Computed values

HSE predicts that monoclinic tungstia in P21/c (remark: doubtful: this method may have relaxed the cell to another structure than the given one) has a lowest ω_opt(Γ) (< 0 if imaginary) of 37.00 cm-1.